According to r2SCAN, Bi1 Cu1 Se2 (space group Pnma) has an enthalpy of formation of -0.31 eV atom⁻¹. Experiment gives Bi1 Cu1 Se2 (phase not stated) a formation enthalpy of -105.9 kJ/mol (298 K, EMF).
According to r2SCAN, WNi9Zn2 (space group I4/mmm) has an enthalpy of formation of -0.06 eV atom⁻¹.
According to r2SCAN, Nd1 O4 Pa1 (space group I41/amd) (remark: 4f levels left out) has a theoretical bandgap of 3.15 eV.
According to r2SCAN+rVV10, the (11-1) surface of wolframite-type InVO4 (space group P2/c) has a surface energy σ of 1.02 J/m^2.